Calculated properties

HSE06 ΔSCF on r2SCAN geometries run on amorphous Ga2O3, O atom (neighbours Ga at 1.86 Å (which has 4 O), Ga at 1.87 Å (4 O), Ga at 1.90 Å (4 O)), defect-free, melt-quenched sample 7 (remark: not checked against measurements; a learned potential made the glass) finished: O 1s core-level shift (CLS) from the mean O binding energy in the pristine film = 0.96 eV
DFT (r2SCAN) run on tetragonal TiTaN2 in I41/amd, Mg-for-Ta substitution (MgTa), ordered alloy finished: QTAIM atomic charge q(Mg) = 1.73 e, local magnetic moment on Mg = 0 Bohr magnetons, V_rel = -1.6 Å^3, d_min(Mg-N) = 2.12 angstrom
r2SCAN+rVV10 run on SiMe2(NMe2)2 adsorbed on bare InP(110), coverage 0.68 × 10¹⁴ cm⁻², molecular state finished: net atoms-in-molecules (Bader) charge on the adsorbate = 0.06 e, adsorption-induced change in vacuum level, ΔE_vac = -0.88 eV
B3LYP-D4/C-PCM run on second intermediate in the aqueous cleavage of the Ge-Ge bond of Ge(GeH3)(OH)F-GeH3 (a cluster model of germanium) by HF, 3 further explicit waters, etchant at 1 mol/L, associative path; at this point: with the bond broken and a new group on the center finished: Ge–Ge_LG distance (LG: leaving group) = 4.299 angstrom
hybrid DFT (HSE06) run on ordered inverse spinel Zn2SnO4 in P4122, Li-for-Zn substitution (LiZn), substitutional site 4a, coordination number 6 with O ligands, mean bond length at the site 2.12 Å (remark: the host's gap may be too narrow; not checked against measurements) finished: transition level ε(1+/1−) measured from the VBM = 0.66 eV, transition level ε(1+/1−) measured down from the CBM = 2.65 eV
rev-vdW-DF2 run on the reaction CNH2* → CNH* + H* on Al/Cu-terminated θ-CuAl2(101) (remark: not checked against measurements) finished: reaction energy E_rxn, non-interacting separate adsorbates = -0.12 eV
r2SCAN+rVV10 run on low-cristobalite SiO2(101) (single-silanol coverage: 4.9 nm⁻²), band of the torsion of OH bonded to Si (one mode per cell) at the reacting site after the step O-HfBr3* + H → O-HfBr2* + HBr (earlier: HfBr4 binds at O-H and loses Br as HBr), 1.6 nm² supercell (remark: not checked against measurements; the product may have lower forms) finished: infrared intensity I_⊥ (per cell, field perpendicular to the surface plane) = 0.6 km/mol
r2SCAN+rVV10//rev-vdW-DF2 run on an adlayer of atomic O on Al-terminated D023-ZrAl3(110), 1.47 nm² cell (remark: not checked against measurements; the surface itself rearranges; lies above a mixture of thinner and denser layers in rev-vdW-DF2) finished: average formation energy per adsorbate at a coverage of 8.2 nm⁻², relative to gas-phase O2 = -4.53 eV, average formation energy per adsorbate at a coverage of 12.2 nm⁻², relative to gas-phase O2 = -4.57 eV, average formation energy per adsorbate at a coverage of 16.3 nm⁻², relative to gas-phase O2 = -4.66 eV
optB88-vdW//rev-vdW-DF2 run on reaction Ir(Cp)* → Ir* + (Cp)* on Ir(100) (remark: the same calculation in rev-vdW-DF2 missed its lab check; DFT didn't follow the whole path) finished: energy barrier for the surface reaction from the adsorbed initial state = 1.42 eV
DD-PBE0 run on single H trapped at an O vacancy in amorphous Ga–Sn–O with an Ga:Sn cation ratio of 1:1, electron chemical potential at the CBM, 6 sampled sites that can bind excess electrons (remark: a learned potential made the glass; not checked against measurements) finished: fraction of sites with stable charge state +1 = 50 %, fraction of sites with stable charge state -1 = 50 %
CCSD(T)//ωB97X-D3(BJ) run on the gas-phase dissociative ionization e⁻ + Hf(NMe2)(OH)2 → Hf(OH)2 + NMe2⁺ (rearranged) + 2 e⁻ (remark: not checked against measurements) finished: thermochemical threshold at 0 K = 9.43 eV
DFT (r2SCAN) run on non-crystalline Ga-Zn oxide of metal composition Ga:Zn = 1:1, Zn atom (bonded to 4 O; 3.23 Å from the defect) at an O vacancy (charge 0; the missing O was bonded to 2 Ga and 1 Zn; nearest metals Ga at 1.4 Å, Zn at 1.8 Å, Ga at 2.0 Å, Zn at 3.1 Å and Zn at 3.2 Å) (remark: such values missed their lab check; a learned potential made the glass) finished: ⁶⁷Zn quadrupolar coupling constant C_Q = -20.0 MHz, EFG tensor asymmetry = 0.60